First-principles data

[a collision-limit estimate on PBE0-D3(BJ)] gas-phase reaction Ta(NtBu)(OMe)3 → Ta(NtBu)(OMe)2 + OMe (remark: not checked against measurements): log10 of an upper bound on the high-pressure rate constant in s⁻¹ (200 °C) = -29.2, log10 of an upper bound on the high-pressure rate constant in s⁻¹ (300 °C) = -20.4, log10 of an upper bound on the high-pressure rate constant in s⁻¹ (400 °C) = -14.3
[a collision-limit estimate on ωB97M(2)//PBE0-D3(BJ)] gas-phase reaction Ir(allyl)(C2H4)2 → Ir(allyl)(C2H4) + C2H4 (remark: not checked against measurements): log10 of an upper bound on the high-pressure rate constant in s⁻¹ (200 °C) = 0.6, log10 of an upper bound on the high-pressure rate constant in s⁻¹ (300 °C) = 3.7, log10 of an upper bound on the high-pressure rate constant in s⁻¹ (400 °C) = 5.9
[a collision-limit estimate on ωB97M-V//PBE0-D3(BJ)] the gas-phase reaction [TaI5]2 → 2 TaI5 (remark: not checked against measurements; at the collision or kT/h limit): log10 of an upper bound on the high-pressure rate constant in s⁻¹ (300 °C) = 13.1
[a collision-limit estimate on ωB97M(2)//PBE0-D3(BJ)] gas-phase reaction GaF3 → GaF2 + F (remark: not checked against measurements): log10 of an upper bound on the high-pressure rate constant in s⁻¹ (200 °C) = -37.4, log10 of an upper bound on the high-pressure rate constant in s⁻¹ (300 °C) = -27.8, log10 of an upper bound on the high-pressure rate constant in s⁻¹ (400 °C) = -21.1
[a collision-limit estimate on ωB97M-V//PBE0-D3(BJ)] the gas-phase reaction Ir(C5Me5)(chd) → Ir(chd) + C5Me5, chd: 1,3-cyclohexadiene (remark: not checked against measurements): log10 of an upper bound on the high-pressure rate constant in s⁻¹ (200 °C) = -36.6, log10 of an upper bound on the high-pressure rate constant in s⁻¹ (300 °C) = -26.4, log10 of an upper bound on the high-pressure rate constant in s⁻¹ (400 °C) = -19.2
[a collision-limit estimate on CCSD(T)//PBE0-D3(BJ)] the gas-phase reaction ReCp(CO)2(CNMe) → ReCp(CO)(CNMe) + CO, CNMe: methyl isocyanide (remark: not checked against measurements; a ground state's spin is unsure): log10 of an upper bound on the high-pressure rate constant in s⁻¹ (200 °C) = -13.2, log10 of an upper bound on the high-pressure rate constant in s⁻¹ (300 °C) = -7.8, log10 of an upper bound on the high-pressure rate constant in s⁻¹ (400 °C) = -4.0
[a collision-limit estimate on CCSD(T)//PBE0-D3(BJ)] the gas-phase reaction PtCl3 → PtCl2 + Cl (remark: not checked against measurements; spin-orbit coupling is treated only roughly; the program warned about an electronic state): log10 of an upper bound on the high-pressure rate constant in s⁻¹ (200 °C) = -4.2, log10 of an upper bound on the high-pressure rate constant in s⁻¹ (300 °C) = -0.8, log10 of an upper bound on the high-pressure rate constant in s⁻¹ (400 °C) = 1.5
[a collision-limit estimate on ωB97M(2)//PBE0-D3(BJ)] gas-phase reaction BiCl2(OtBu) → BiCl2 + OtBu (remark: not checked against measurements): log10 of an upper bound on the high-pressure rate constant in s⁻¹ (200 °C) = -9.8, log10 of an upper bound on the high-pressure rate constant in s⁻¹ (300 °C) = -4.7, log10 of an upper bound on the high-pressure rate constant in s⁻¹ (400 °C) = -1.1